First-principles data

When perovskite SrTiO3 with 2 Ga for Ti and 1 O vacancy in 8 formula units (lowest arrangement found, stress-free, space group Pm, pseudocubic axes a ≤ b ≤ c) is calculated with GGA-PBEsol (remark: the same calculation in PBEsol on the r2SCAN+rVV10 structure missed its lab check; its symmetry isn't settled), the a-axis high-frequency permittivity ε∞ is 5.67, the high-frequency dielectric constant along b is 5.70 and the high-frequency dielectric constant along c is 5.65.